Calculated properties

Crystal  Space group  Functional  Site moments (Cm) [μB]
K3CmBr6  P21/c  r2SCAN+rVV10  6.74